First-principles data

formula & symmetry & system & theory & remark & largest local magnetic moment (spin contribution) [μB] \\
\hline
CuFeCoSnGe & Pmma & ++−− spin pattern & r2SCAN meta-GGA & - & 2.441 \\
Sr2CoSbO6 & I4/m & - & r2SCAN-L & not the ground state & 2.921 \\
MnPtSeS3 & Cm & - & rev-vdW-DF2 & - & 2.752 \\
Rb3FeO4 & I4/mmm & on the lattice of K3FeO4 & DFT-LDA & - & 2.668 \\